According to r2SCAN, WO3 (P212121) has a formation energy per atom of -2.31 eV/atom. In the lab, WO3 (monoclinic, P21/c) shows a formation enthalpy of -842.7 kJ/mol (298 K).

According to r2SCAN, AlGd3Mg2O12Si2 (I41/acd, No. 142) has a formation energy per atom of -3.41 eV/atom.

According to r2SCAN+U, InO9V3 (C2/c, No. 15) has a formation energy per atom of -2.25 eV/atom.

At the r2SCAN level, LaOBr (lanthanum oxide bromide) (P4/nmm, No. 129) shows a formation energy per atom of -3.29 eV/atom.